First-principles data

Compound & Space group & Case & Method & Remark & Result \\
\hline
alpha-Sr$_3$(PO$_4$)$_2$ & R-3m & - & r²SCAN & - & r2SCAN high-frequency relative permittivity 2.98 \\
YCuO3 & R-3c & - & r²SCAN & - & cell volume per atom 10.6 Å³ per atom \\
trigonal Na$_2$Al$_2$O(BO$_3$)$_2$ & P312 & - & r²SCAN & - & enthalpy of formation -2.77 eV/atom \\
monoclinic Cs$_2$Cr$_2$Cl$_5$F & Cc & element: Cr & r2SCAN+U+V & - & average linear-response Hubbard U (r2SCAN) 5.52 eV; mean linear-response V (metal–ligand, r2SCAN) 0.42 eV \\
orthorhombic Th$_3$HfO$_8$ & Cmmm & - & r²SCAN & - & cell volume per atom 13.7 Å³ per atom \\
rhombohedral In$_2$GeTe$_4$ & R-3m & - & r2SCAN+rVV10 & - & enthalpy of formation -0.27 eV/atom \\
rhombohedral Al$_3$CrO$_6$ & R3 & - & r²SCAN & the magnetic order is undecided & maximum local magnetic moment 2.42 Bohr magnetons; J$_s$ 0.40 T; energy by which FM order is favored over the best competing order 0.0 meV per magnetic atom \\
CaCu2MnO6 & C2/m & - & r2SCAN+U & - & maximum local magnetic moment 2.66 Bohr magnetons; J$_s$ 0.00 T; energy by which FM order is favored over the best competing order -47 meV per magnetic atom \\
cubic ordered CsHg$_{0.5}$Zn$_{0.5}$F$_3$ & Fm-3m & - & HSE06 & - & theoretical VBM–CBM gap 3.78 eV \\
Li4BeN2 & R-3m & - & r²SCAN & - & B$_0$ 73 GPa \\
W4Si8N16Se3 & P1 & - & r2SCAN+rVV10 & - & G-modulus 42.4 GPa; E 107 GPa \\
defect chalcopyrite CdGa$_2$Se$_4$ & - & - & r2SCAN+rVV10 & - & net magnetic moment μ 0.00 μB per atom \\
orthorhombic ScHf$_2$B$_5$C & Amm2 & - & r²SCAN & - & enthalpy of formation -0.88 eV/atom \\
tetragonal Pd$_8$Pt$_4$Te$_5$ & I4/m & - & r²SCAN & - & D$_{calc}$ 12.28 g/cm3; E$_{hull}$ (compound itself excluded from the hull) 119 meV per atom; E$_{coh}$ 4.09 eV/atom; total DOS at the Fermi energy 0.44 per eV per atom \\
tetragonal LuOBr & P4/nmm & - & an optimally tuned hybrid with spin-orbit coupling & - & theoretical VBM–CBM gap 6.73 eV \\
hexagonal Mo(OH)$_3$ & P-6 & - & r2SCAN+rVV10 & - & D$_{calc}$ 3.40 g/cm3; E$_{hull}$ (compound itself excluded from the hull) 138 meV per atom; E$_{coh}$ 4.32 eV/atom \\
monoclinic SeOBr$_2$ & P2$_1$ & - & r2SCAN+D4 & - & cell volume per atom 28.5 Å³ per atom \\
rhombohedral CrIrF$_6$ & R-3 & - & r2SCAN+U & - & maximum local magnetic moment 2.43 Bohr magnetons; J$_s$ 0.37 T; energy by which FM order is favored over the best competing order 2 meV per magnetic atom \\
orthorhombic GdScSi$_2$ & Pmmn & - & PBE & - & cell volume per atom 20.2 Å³ per atom \\
orthorhombic Y$_{12}$Ni$_5$Si$_2$ & Imm2 & - & r²SCAN & - & cell volume per atom 24.1 Å³ per atom \\
orthorhombic MgTi$_3$Ni$_2$B$_4$ & Pmmm & - & r²SCAN & - & cell volume per atom 10.6 Å³ per atom \\
Cs2NaInF6 & Fm-3m & - & PBE0 & - & enthalpy of formation -2.87 eV/atom \\
NaTlPdF6 & P-31c & - & r²SCAN & - & D$_{calc}$ 5.82 g/cm3; E$_{hull}$ (compound itself excluded from the hull) 26 meV per atom; E$_{coh}$ 3.42 eV/atom \\
orthorhombic FeOsO$_4$ & P2$_1$2$_1$2 & - & r2SCAN+U & - & enthalpy of formation -1.43 eV/atom \\